Sc2InGaO6 [P-3m1, #164]; PBEsol; elastic modulus C13: 85.68 GPa; elastic modulus C33: 264.7 GPa; elastic modulus C44: 63.40 GPa; Poisson's ratio ν_H in the Hill approximation: 0.379; longitudinal acoustic velocity (polycrystalline average): 6.700 km/s; isotropic aggregate V_S: 2.958 km/s
NbN, slab model of the (10-10) surface, t ≈ 8 Å, outermost Nb atoms replaced with Zr; LDA; calculated energy band gap: 0.00 eV